First-principles data

With DFT-r2SCAN, we obtain for V3SiC(102) [Pnma, orthorhombic] (Si termination above V) a surface energy σ of 2.85 J/m2.

With DFT-HSE06, we obtain for a boron–vacancy defect pair (B_{Ge}–V_{Si}) in zinc blende Si0.5Ge0.5 [F-43m, cubic] (modeled as an ordered alloy) a (+1/0) level relative to the valence band maximum of 0.14 eV, a donor ionization energy (+1/0) of 0.95 eV, an acceptor ionization energy (0/-1) of 0.42 eV, a (0/-1) level's depth below the conduction band minimum of 0.67 eV, a (-1/-2) level relative to the valence band maximum of 0.86 eV and a (-1/-2) level's depth below the conduction band minimum of 0.23 eV.